DFT (r2SCAN) gives CuB2O4 (I-42d, tetragonal) a bulk modulus of 190 GPa.